trigonal Br6InMnY in #163 / r²SCAN+U+rVV10 / effective mass of electrons 2.40 m₀
LaAuAsF in P4/nmm / r²SCAN / As 4s orbital occupancy per atom 1.6 / occupied As 4s band centre relative to EF -11.35 eV / As 4p orbital occupancy per atom 3.8 / occupied As 4p band centre relative to EF -3.18 eV / F 2p orbital occupancy per atom 5.5 / occupied F 2p band centre relative to EF -7.28 eV
Cs4CdSb2 in R-3m / r²SCAN + spin-orbit coupling / SOC-induced valence-band spin splitting 0.00 meV / VB spin-splitting coefficient α 0.00 eV Å / conduction-band spin splitting 0.00 meV / CB spin-splitting coefficient α 0.00 eV Å
orthorhombic CrRh3 in #59 / r²SCAN + spin-orbit coupling / magnetocrystalline anisotropy constant 0.56 MJ/m³ / E_MCA 0.19 meV per magnetic atom
rhombohedral Al9Pt3Y in #155 / r²SCAN / lightness (L*) 74 / a* coordinate in CIELAB color space 2 / b* coordinate in CIELAB colour space -2 / C* 3
orthorhombic B4MnW3 in #25 / r²SCAN / lightness (L*) 79 / a* coordinate in CIELAB color space 0.00 / b* coordinate in CIELAB colour space 2 / C* 2
Nb2Mn3Ga in C2 / r²SCAN / elastic stiffness constant C46 -3.7 GPa
monoclinic La8PdSn2 in #12 / r²SCAN / optical reflectivity R at 450 nm 53 % / optical reflectivity R at 550 nm 56 % / optical reflectivity R at 633 nm 57 % / optical reflectivity R at 650 nm 57 %
Ag2TiTe3 in P21/m / r²SCAN+rVV10 / cell volume per atom 27.0 A^3/atom
Pd3Ge in Immm / r²SCAN / Pd 4d orbital occupancy per atom 9.3 / occupied Pd 4d band centre relative to EF -2.93 eV / Ge 4s orbital occupancy per atom 1.4 / occupied Ge 4s band centre relative to EF -9.42 eV / Ge 4p orbital occupancy per atom 2.6 / occupied Ge 4p band centre relative to EF -4.45 eV
YAg3Ga3 in P21/m / r²SCAN / ε2^inter(0.5 eV) 85 / ε2^inter(0.75 eV) 62 / ε2^inter(1 eV) 45 / ε2^inter(1.25 eV) 40 / ε2^inter(1.5 eV) 34 / ε2^inter(2 eV) 29
cubic Al2OTi6 in #225 / r²SCAN / ε2^inter(3 eV) 12 / ε2^inter(5 eV) 11
trigonal dimolybdenum carbide in #164 / r²SCAN / optical reflectivity R at 450 nm 53 % / optical reflectivity R at 550 nm 58 % / optical reflectivity R at 633 nm 61 % / optical reflectivity R at 650 nm 60 %
orthorhombic magnesium telluride in #59 / r²SCAN+rVV10 / E(VB) − E(VB−1) 0.00 eV
trigonal Br6LiSnTl in #163 / HSE / theoretical Eg^dir 2.34 eV / theoretical Eg^SOC 2.17 eV / theoretical lowest direct bandgap including spin-orbit interaction 2.29 eV
Sr2PbF6 in Immm / r²SCAN shifted to the HSE06 gap / optical absorption edge at 1 μm⁻¹ (direct transitions only) 6.76 eV / theoretical absorption onset energy minus bandgap 0.40 eV / optical absorption edge at 10 μm⁻¹ (direct transitions only) 6.88 eV / α_direct at λ = 589 nm 0.00 per μm / ideal solar cell efficiency for a 0.5 μm thick absorber with direct absorption only 0.0 %